Simulation summary

When the (101̄0) surface of Rh₂H₃ [#167] is calculated with r2SCAN, the surface energy is 0.9 J/m^2. When the (110) surface of ZnNiO₂ [#123] is calculated with r2SCAN+U, the VBM depth below vacuum is 4.9 eV.